| Crystal | Symmetry | Functional | Mean atomic volume [Å³ per atom] |
|---|---|---|---|
| CuVO4 | Imma, orthorhombic | r2SCAN+U | 11 |
| Ge5As2Te8 | P-3m1, trigonal | r2SCAN+rVV10 | 27 |